the reaction Si2H6* → SiH3SiH2* + H* on Mo(110) precovered with 10.7 O per nm², 1.12 nm² cell by harmonic transition-state theory on RPBE//rev-vdW-DF2 (remark: the layer rearranges into a lower form than its reference; the layer rearranges into a higher form than its reference, and a lower one may exist; an adsorbed state may be short-lived; the layer has a lower arrangement that the search missed; the barrier may be too low, as DFT didn't follow the whole path) -> common logarithm of the rate constant of the back reaction in s⁻¹ per site, at 300 °C and unit coverages 0.9